Computed values

compound	case	functional	remark	effective correlation energy U [eV]
O interstitial defect in amorphous InGaZnO4, cooling rate = 270 K/ps	at a site where it rests at charge 0 as a peroxide ion, with O bonded to Zn at 1.91 Å, Ga at 2.05 Å, and O bonded to Ga at 1.98 Å, Zn at 1.99 Å	HSE06 (relaxed in HSE06)	a learned potential made the glass; not checked against measurements, and a related check on crystals missed; one site in one model	0.05